Calculated properties

SiO2 (space group I-42d) / GW (G0W0@r²SCAN) / theoretical energy gap: 9.80 eV [observed: SiO2 (phase not stated): band gap = 9.0 eV (indirect)]
BaSrPt2Sn4 (space group Amm2) / r²SCAN / number of 5p electrons per barium atom in filled states: 6.0 / occupied Ba 5p band center relative to the Fermi level: -13.94 eV / number of 5d electrons per platinum atom in filled states: 9.1 / occupied Pt 5d band center relative to the Fermi level: -3.56 eV / number of 5s electrons per tin atom in filled states: 1.6 / occupied Sn 5s band center relative to the Fermi level: -7.34 eV
Li2HgSiTe4 (space group I-42m) / r²SCAN+rVV10 / theoretical energy gap: 1.18 eV
BaGeSiS4 (space group P21/m) / r²SCAN+rVV10 / elastic stiffness constant C44: 12.1 GPa / elastic stiffness constant C55: 19.1 GPa / elastic stiffness constant C66: 7.0 GPa / elastic stiffness constant C15: 0.8 GPa / elastic stiffness constant C25: 4.2 GPa / elastic stiffness constant C35: 14.5 GPa
BaPd2BiSb (space group P21/m) / r²SCAN+rVV10 / enthalpy of formation: -0.81 eV per atom
YTiFe4 (space group F-43m) / r²SCAN / modulus of rigidity (G): 66.9 GPa / Young's modulus (Y): 169 GPa / Poisson's ratio ν: 0.26 / theoretical density: 6.61 g/cm3 / bulk modulus: 119 GPa / AU: 0.09
CaAgP (space group F-43m) / r²SCAN + spin-orbit coupling / valence-band spin-orbit splitting ΔSO: 0.060 eV / spin-splitting energy ΔE (VB): 0.00 meV / conduction-band spin splitting Δc: 0.00 meV
Y6Sc2Al (space group P42/mnm) / r²SCAN / Y 4d projected DOS at the Fermi level (states/eV per Y atom): 0.92 / Sc 3d projected DOS at the Fermi level (states/eV per Sc atom): 0.97 / Al 3p projected DOS at the Fermi level (states/eV per Al atom): 0.36
ZrMoSi (space group I4/mmm) / r²SCAN / interband ε2 at 3 eV: 17 / interband ε2 at 5 eV: 8.2
PbFCl-type CaHCl (space group P4/nmm) / r²SCAN / average Bader volume of Ca: 13.0 Å³ / average Bader volume of H: 10.2 Å³ / average Bader volume of Cl: 26.9 Å³
AlPSe4 (space group P-42c) / r²SCAN+rVV10 shifted to the HSE06 gap / theoretical onset energy in excess of the band gap Eg: 0.50 eV / photon energy hν at the 10 per micron onset of direct absorption: 3.08 eV / direct contribution to the absorption coefficient at 589 nm: 0.00 per μm / ideal solar cell efficiency η (thickness L = 0.5 μm, direct absorption): 4.9 %
Sc5Ru4Cu (space group P4/mmm) / r²SCAN / interband ε2 at 3 eV: 13 / interband ε2 at 5 eV: 12
MgVF6 (space group C2/m) / HSE / theoretical energy gap: 3.30 eV
ThNiAl4Si2 (space group P4/mmm) / r²SCAN / electric field gradient Vzz at Th: 21.6 ×10²¹ V/m² / EFG asymmetry parameter η at the Th site: 0.00 / Th quadrupolar coupling magnitude: 1621 MHz / highest nuclear quadrupole resonance frequency of thorium: 486 MHz / electric field gradient Vzz at Ni: 3.41 ×10²¹ V/m² / EFG asymmetry parameter η at the Ni site: 0.00
MnCo2GaN (space group P4/mmm) / r²SCAN / average Bader volume of Mn: 10.1 Å³ / average Bader volume of Co: 11.0 Å³ / average Bader volume of Ga: 14.4 Å³ / average Bader volume of N: 8.1 Å³
Sr3ScIn12 (space group P4/mmm) / r²SCAN / worst-axis resistivity scaling figure of merit ρ0 × λ: 16.5 ×10⁻¹⁶ Ω m²
ordered Zr0.5Ti1.5As (space group I4mm) / r²SCAN / enthalpy of formation: -1.00 eV per atom
V3Mo2Cr (space group Cmmm) / r²SCAN / enthalpy of formation: -0.06 eV per atom
Nb2S3 (space group P21/m) / r²SCAN / Nb 4d projected DOS at the Fermi level (states/eV per Nb atom): 0.85 / S 3p projected DOS at the Fermi level (states/eV per S atom): 0.13
LiGdBr4 (space group I41/a) / r²SCAN+rVV10 / ab-plane hole mass: 4.5 m_0 / m*h,∥c: 1.1 m_0
YGe2 (space group Cmcm) / r²SCAN / number of 4d electrons per yttrium atom in filled states: 2.1 / occupied Y 4d band center relative to the Fermi level: -2.29 eV / number of 4s electrons per germanium atom in filled states: 1.4 / occupied Ge 4s band center relative to the Fermi level: -8.12 eV / number of 4p electrons per germanium atom in filled states: 2.7 / occupied Ge 4p band center relative to the Fermi level: -2.48 eV
RuRh2Pd2 (space group P-3m1) / r²SCAN / modulus of rigidity (G): 97.5 GPa / Young's modulus (Y): 258 GPa / Poisson's ratio ν: 0.32 / theoretical density: 12.2 g/cm3 / bulk modulus: 241 GPa / AU: 0.97
Cu3Ag2Au2 (space group C2/m) / r²SCAN / elastic stiffness constant C11: 192 GPa / elastic stiffness constant C12: 124 GPa / elastic stiffness constant C13: 105 GPa / elastic stiffness constant C22: 164 GPa / elastic stiffness constant C23: 131 GPa / elastic stiffness constant C33: 150 GPa
In2SiTe6 (space group C2/c) / r²SCAN + spin-orbit coupling / spin-splitting energy ΔE (VB): 0.00 meV / k-linear spin-splitting coefficient of the valence band: 0.00 eV Å / conduction-band spin splitting Δc: 0.00 meV / CB spin-splitting coefficient α: 0.00 eV Å